[DFT (PBEsol)] ordered Zn0.5Cd0.5S0.5Se0.5 in Cm, No. 8, +1% equibiaxial strain in (001): lowest q = 0 optical phonon frequency ν_opt (minus sign if imaginary) = 41.50 1/cm
[AM05] Al4Se3S2 in C2/m, No. 12: D(E) averaged from about 0.2 eV below to about 0.2 eV above EF = 0.235 states/eV per atom
[HSE06 hybrid DFT] La2AuCu in Pm, No. 6: calculated energy gap = 0.0 eV
[r2SCAN+D3(BJ)] ScSbSe3 in P21/m, +1% uniaxial strain along [100]: cell length a = 7.066 Å, b = 3.878 Å, lattice parameter c = 9.600 Å, mass density = 5.096 g/cm^3, average nearest-neighbour interatomic distance = 2.676 Å, shortest Sc–neighbor distance in the first coordination shell = 2.699 Å
[r2SCAN meta-GGA] NbCoMo4 in Cmm2, No. 35 (remark: doubtful: a missing or small moment may come from starting with too little spin, or none; without LO-TO splitting): highest Γ-point phonon frequency = 271 1/cm
[HSE12s] MgYIr2Ga2 in P-3m1, No. 164: lowest q = 0 optical phonon frequency ν_opt (minus sign if imaginary) = 80.28 1/cm
[DFT (PBEsol)] C40 tantalum digermanide in P6422, No. 181: mass density = 11.42 g/cm^3, average nearest-neighbour interatomic distance = 2.652 Å, cell length a = 4.942 Å, lattice parameter c = 6.730 Å, average distance from the Ge site to its 14 nearest neighbors = 2.935 Å [experimental value: density 11.28 g/cm³ (CrSi2 type, pycnometric), a = 4.958, c = 6.751 Å (CrSi2 type)]
[HSE06 hybrid DFT] molybdenum dinitride in P63/mmc, No. 194, +2.4% axial strain along [11-20] at fixed cross-section: calculated energy gap = 1.4 eV